DFT results

HfSeTe (space group P3m1), +2% isotropic strain within the (0001) plane | HSE12s | calculated lowest direct bandgap: 1.460 eV
Sn3Pb3S2Se4 (space group C2) | PBEsol | Pb–neighbour distance averaged over the 6 closest atoms: 3.010 Å | Sn–neighbour distance averaged over the 6 closest atoms: 2.947 Å
In4AlP5 (space group I-4) | r2SCAN | hole eff. mass (directional harmonic avg.): 0.224 m₀
Ca2PF (space group Pmmn), +1% isotropic strain within the (001) plane | PBEsol (remark: without LO-TO splitting) | ω_max(Γ): 333 cm⁻¹